Calculated properties

r2SCAN gives Sn substituting for Zn at a c-type threading screw dislocation (TSD) in zinc monoxide (ZnO) in P63mc (b = [0001], line direction [0001], lowest-energy core found, one defect every 10.4 Å along the line) a nearest-neighbor distance of Sn in bulk, q = +2 of 1.97 Å and a Lowdin charge of Sn, bulk defect in charge state +2 of 1.56 e.